DFT results

r2SCAN meta-GGA gives GeSiO4 [Cmmm] a directionally averaged hole effective mass (harmonic mean) of 1.275 m_0, an isotropic shear modulus μ (Hill approximation) of 183.0 GPa, a Hill-averaged Young's modulus of 451.5 GPa, a Poisson's ratio νH in the Hill approximation of 0.234 and a polycrystalline longitudinal elastic wave velocity vl of 9.925 km/s.

GGA-PBE predicts that a 2D slab of Hf2Se3S (uniaxial strain εxx = +0.8%, x ∥ shortest lattice vector) has a directionally averaged hole effective mass (harmonic mean) of 0.200 m_0, an elastic strain energy of 0.515 meV atom⁻¹ and a σ2D (uniaxial, tensile positive) of 0.549 N/m.

optB88-vdW gives W3MoS2Se6 [Pm, #6] (under uniaxial strain of +4.5% in the [010] direction) a directionally averaged hole effective mass (harmonic mean) of 0.802 m_0, an elastic strain energy of 20.45 meV atom⁻¹ and a σ (uniaxial, tension positive) of 6.708 GPa.

GGA-PBEsol predicts that BaFCl [P4/nmm, #129] ((100) biaxial strain, ε = -0.5%) has a directionally averaged hole effective mass (harmonic mean) of 1.383 m_0, an elastic strain energy of 0.422 meV atom⁻¹ and a ⟨σ∥⟩ (tension positive) of -0.428 GPa.